formula; space group; system; theory; remark; result
tetragonal ScSbSe; P4/nmm, No. 129; -; PBEsol; -; cell volume per atom 23.2 A^3/atom
tetragonal NbGeP; P4/nmm, No. 129; -; LDA; -; density of states N(E) averaged over approximately EF ± 0.2 eV 0.289 states/eV per atom
rhombohedral TlMgZnBO3Br2; R3, No. 146; -; PBEsol; without LO-TO splitting; maximum zone-center phonon frequency (no LO-TO splitting) 1255 cm⁻¹
tetragonal Ca2MgF6; I4/mmm, No. 139; -; PET-MAD-S 1.6 (machine-learned potential); -; minimum optical phonon frequency ω_min at the Γ point (imaginary modes negative) -54.74 cm⁻¹
orthorhombic SrO2 (strontium dioxide); Immm, No. 71; P = 10 GPa; optB88-vdW; -; calculated minimum direct band gap 2.107 eV
VCrNi8; P4/m; -; PBEsol+DMFT; -; "maximum dynamically screened moment of a d shell in the paramagnetic state 1.000 μB; largest instantaneous d-shell magnetic moment 2.348 μB; quasi-particle mass in units of the bare band mass 1.662"
monoclinic MgNb2S6; C2/m, No. 12; using the MgV2S6 cell parameters; r²SCAN; without LO-TO splitting; maximum zone-center phonon frequency (no LO-TO splitting) 511 cm⁻¹
Rb2H2S; C2/c; -; B1WC; -; calculated minimum direct band gap 4.507 eV
Ba3Sc2Cu2O5Se2; I4/mmm; -; HSE06; -; heat of formation -2.55 eV atom⁻¹
TiAgF6; P-1; +1.5% biaxial strain in the (001) plane; r²SCAN; without LO-TO splitting; maximum zone-center phonon frequency (no LO-TO splitting) 630 cm⁻¹
Sr5CaMg2Ag4; I4/mmm; -; PBEsol; -; "density of states N(E) averaged over approximately EF ± 0.4 eV 0.765 states/eV per atom; shear modulus (VRH average) 13.45 GPa; Hill Young's modulus EH 34.84 GPa; C11 49.88 GPa; C12 16.21 GPa; C13 22.58 GPa"
BaLaS2F; P4/nmm; -; HSE06; -; heat of formation -2.83 eV atom⁻¹
monoclinic TlSbBr6; C2/m, No. 12; -; PBEsol; -; calculated minimum direct band gap 0.797 eV
tetragonal SrTaO3; P4/mbm, No. 127; -; LDA; -; "density of states N(E) averaged over approximately EF ± 0.4 eV 0.228 states/eV per atom; shear modulus (VRH average) 90.66 GPa; Hill Young's modulus EH 236.0 GPa; C11 279.7 GPa; C12 153.6 GPa; C13 121.6 GPa"
monoclinic PtAu5; C2/m, No. 12; P = 12 GPa; PBEsol; -; density of states N(E) averaged over approximately EF ± 0.2 eV 0.340 states/eV per atom
tetragonal YMn2Ga2C; P4/mmm, No. 123; -; HSE06; -; minimum optical phonon frequency ω_min at the Γ point (imaginary modes negative) 135.8 cm⁻¹
orthorhombic Cd5Se3Te2; Imm2, No. 44; -; r²SCAN; -; cell volume per atom 31.3 A^3/atom
triclinic LiSn2Br5; P-1, No. 2; using the LiSn2Cl5 cell parameters; PBEsol; -; "mean nearest-neighbour distance 2.652 Å; mean radius of the first coordination shell around the bromine site 2.804 Å"
orthorhombic Sr4SSe3; Pmmm, No. 47; -; PET-MAD-S 1.6 (machine-learned potential); -; bulk modulus 46 GPa
monoclinic NaHClBr; Cm, No. 8; +1.5% equibiaxial strain in (100), other strain components zero; r²SCAN; -; mean nearest-neighbour distance 1.909 Å
orthorhombic Ge2Sn4SiC; Amm2, No. 38; uniaxial strain ε = -0.8% along [100]; r2SCAN+D3(BJ)-ATM; -; cell volume per atom 24.7 A^3/atom
tetragonal Zn2GeTe4; I-42m, No. 121; -; PBEsol; -; "C13 27.40 GPa; C33 50.17 GPa; C44 27.90 GPa; isotropic Poisson ratio (VRH) 0.256; longitudinal sound velocity vl (polycrystalline) 3.132 km/s; polycrystalline transverse sound velocity 1.794 km/s"
ZrAuAl2; P4/mmm; -; LDA; -; heat of formation -0.63 eV atom⁻¹
monoclinic Nb6Al2InC3; Cm, No. 8; -; BEEF-vdW; -; "density of states N(E) averaged over approximately EF ± 0.4 eV 0.382 states/eV per atom; energy of mixing ΔE_mix (reference states: Nb2InC and Nb2AlC, both in space group R3m) 12.49 meV atom⁻¹"